Formula & Space group & System & Theory & Remark & Result \\
\hline
W2GeSi3 & - & slab model of the (010) surface, thickness ≈ 12 Å, indexed as {110} in the underlying tetragonal cell, Hf substituted for the outermost Ge & PBEsol & - & near-Fermi-level density of states (DOS, window half-width ≈ 0.2 eV) 0.666 states/eV per atom \\
CaSiTe3 & #160 & - & rev-vdW-DF2 & - & near-Fermi-level density of states (DOS, window half-width ≈ 0.2 eV) 0.715 states/eV per atom \\
CuAl3 & Pm-3m & (111) surface, 6.8 Å film & PBEsol & doubtful & near-Fermi-level density of states (DOS, window half-width ≈ 0.2 eV) 0.415 states/eV per atom \\
FeB-type TiSi & Pnma & (001) surface, 5.0 Å film & PBE & - & near-Fermi-level density of states (DOS, window half-width ≈ 0.2 eV) 1.270 states/eV per atom \\
WMo2 & - & slab model of the (001) surface, ≈13-Å-thick layer, film plane {110} in the underlying cubic frame & r²SCAN & - & near-Fermi-level density of states (DOS, window half-width ≈ 0.2 eV) 0.687 states/eV per atom \\
ZrTi2O(100) & #65 & slab thickness = 9.3 Å & PBE & - & near-Fermi-level density of states (DOS, window half-width ≈ 0.2 eV) 0.972 states/eV per atom \\
CoRhAl & P3m1 & (11-20) surface, 6.7 Å film & revPBE & - & near-Fermi-level density of states (DOS, window half-width ≈ 0.2 eV) 1.046 states/eV per atom; electron spin polarization in an energy window around EF -46.00 %; maximum local spin moment 1.559 Bohr magnetons \\
VMoN2 & P-3m1 & (10-10) surface, 7.2 Å film & PBE & - & near-Fermi-level density of states (DOS, window half-width ≈ 0.2 eV) 0.613 states/eV per atom \\
VW2Si6(001) & #71 & slab thickness = 9.5 Å & PBE & - & near-Fermi-level density of states (DOS, window half-width ≈ 0.2 eV) 0.524 states/eV per atom \\
TaS2 (tantalum(IV) sulfide) & #166 & isolated sheet, 2L & LDA & - & near-Fermi-level density of states (DOS, window half-width ≈ 0.2 eV) 0.498 states/eV per atom \\
CsCl-type VMn(110) & - & slab thickness = 8.0 Å & PBE & doubtful & near-Fermi-level density of states (DOS, window half-width ≈ 0.2 eV) 1.010 states/eV per atom \\
Rh (rhodium metal) & - & slab model of the (110) surface, about 13 Å thick, with silver in place of the outermost rhodium & revPBE & - & near-Fermi-level density of states (DOS, window half-width ≈ 0.2 eV) 1.139 states/eV per atom \\